Computed values

* tetragonal Ba4Zn in No. 87: BEEF-vdW V/N 51 Å³ per atom
* trigonal GeBiTe3 in No. 162: rVV10 formation energy from the elements -0.1 eV/atom
* trigonal Sc6O in No. 162: HSE12 computed band-gap energy 0.0 eV
* Y3Ir2CuAl3 in P-62m: PBEsol (remark: without LO-TO splitting) top zone-centre optical mode 289 1/cm
* tetragonal Rb2AuBr in No. 123: PET-OMat-S (machine-learned potential) C44 5.90 GPa, isotropic Poisson ratio (VRH) 0.247, speed of sound (longitudinal, polycrystalline) 2.148 km s⁻¹, shear sound speed (polycrystalline) 1.245 km s⁻¹, Debye temperature from elastic constants 123.2 K
* cubic IrRhCdPb in No. 216: PET-OMat-S (machine-learned potential) V/N 18 Å³ per atom
* 2H-NbSe2 in P63/mmc, +1.5% shear strain between [1-100] and [0001]: r2SCAN+D3(BJ) N(E) within ~0.2 eV of E_F 0.927 states/eV per atom, strain energy 0.118 meV/atom, τ 0.110 GPa
* tetragonal NaLiS in No. 129: GW (G0W0 from LDA) computed direct band gap 4.868 eV
* TiZn2Si in P4/mmm, -1% biaxial strain in the (001) plane: rSCAN N(E) within ~0.2 eV of E_F 0.285 states/eV per atom, mean Fermi speed 6.505 10⁵ m/s, strain energy 2.773 meV/atom, avg. in-plane stress (+ = tension) -2.958 GPa
* tetragonal Sc2PS in No. 123: r²SCAN V/N 18 Å³ per atom
* BaMgCu2 in R-3m: r²SCAN in-plane ρλ product 12.12 10⁻¹⁶ Ω m², bulk resistivity × MFP, c direction 21.32 10⁻¹⁶ Ω m²
* triclinic NaSr2InI2Br4 in No. 1, at 1 GPa: r²SCAN V/N 37 Å³ per atom
* tetragonal BaSrBiF in No. 129: r²SCAN volumetric mass density 5.683 g/cm³, average distance from each atom to its closest neighbor 3.041 angstrom, a-axis length 5.164 angstrom, lattice constant c 9.926 angstrom, average nearest-neighbor distance at the 8-coordinate Sr site 3.490 angstrom
* RbMg4Sb3 in P4/mmm: PET-MAD-S 1.6+D3(BJ) (machine-learned potential) lowest Γ-point phonon frequency excluding acoustic modes (imaginary reported as negative) 52.23 1/cm
* trigonal GaAlBAs3 in No. 156, +1.5% biaxial strain in the (0001) plane: HSE06 computed direct band gap 0.896 eV
* tetragonal CuMnAs in No. 129, -3% biaxial strain in the (001) plane: HSE06 (remark: not the ground state; doubtful: it relaxed to a cell whose proportions differ from the given one's by over 8%) magnetization M 1.6 μB per atom
* trigonal BaSnWO6 in No. 149: DD-RSH-CAM computed band-gap energy 5.4 eV
* trigonal TiMo2S4Se2 in No. 164: r2SCAN+rVV10 formation energy from the elements -0.9 eV/atom
* tetragonal ScGaAl2N4 in No. 111, +0.5% biaxial strain in the (001) plane: SCAN+rVV10 V/N 12 Å³ per atom
* monoclinic Mg2ZnCdTe4 in No. 6: PBEsol bulk modulus B_0 40 GPa
* triclinic ZrWSn2Se4S4 in No. 2: PBEsol formation energy from the elements -0.6 eV/atom
* orthorhombic VPd in No. 51, +0.75% uniaxial strain along [100]: r²SCAN (remark: without LO-TO splitting) top zone-centre optical mode 231 1/cm
* tetragonal Sr3Lu2Ag2O5Se2 in No. 139: LDA directional harmonic mean hole mass ⟨1/m_h*⟩⁻¹ 0.630 m0
* MnSnAl in P42/mmc: HSE06 (remark: doubtful) formation energy from the elements 0.1 eV/atom
* monoclinic Sr4Sn2TeSe5 in No. 12: MACE-MPA-0 (machine-learned potential) bulk modulus B_0 40 GPa
* monoclinic Rb6Au2IBr3 in No. 5: DD-r2SCANH computed direct band gap 5.281 eV
* tetragonal FeNiAl2 in No. 123, on the lattice of FePdAl2: MACE-MPA-0 (machine-learned potential) (remark: without LO-TO splitting) top zone-centre optical mode 233 1/cm
* hexagonal nickel germanide in No. 194, on the lattice of NiSn: BEEF-vdW lowest Γ-point phonon frequency excluding acoustic modes (imaginary reported as negative) 72.00 1/cm
* orthorhombic TiNbRu3Ga in No. 38, +1.5% uniaxial strain along [001]: vdW-DF2 V/N 16 Å³ per atom
* L21 FeCo2Ga: PBEsol+DMFT maximum PM-phase persistent d-shell moment 2.603 μ_B, largest instantaneous d-shell magnetic moment 2.803 μ_B
* cubic LiBaIrH6 in No. 216: PET-MAD-S 1.6 (machine-learned potential) (remark: without LO-TO splitting) top zone-centre optical mode 2017 1/cm
* trigonal CdHfN2 in No. 156: r2SCAN+rVV10 electron band mass 0.23 m0